First-principles data

When C on O's site with added H near the interface of amorphous HfO2 on amorphous In3GaZn2O8 (0.5 Å into the amorphous In3GaZn2O8 from interface 1) is calculated with HSE (remark: one site in one model; a metastable level; the glass itself may hold the carrier; the passivant doesn't stay bonded at the defect; includes a wider rearrangement of the stack; this method missed its lab check), the +4/+3 CTL referenced to the VBM of amorphous In3GaZn2O8 is 1.52 eV.